First-principles data

| compound | system | method | d(H–In) of the new bond in the product [Å] |
|---|---|---|---|
| fluorinated (111) facet of bixbyite In₂O₃ carrying 3.4 F per square nanometre | ligand transfer F* + SiHCl(CH3)2 → H* + SiFCl(CH3)2, which hands H to a top In atom (originally bonded to 3 O and 3 F), A = 1.78 nm² per surface cell | r2SCAN+rVV10 | 1.97 |